DFT-r2SCAN run on ScMnPb (P4/nmm, no. 129) (remark: doubtful) finished: K_0 = 72 GPa